First-principles data

[rev-vdW-DF2] Mo2TiWTe8 (Imm2): volume = 25.6 Å³/atom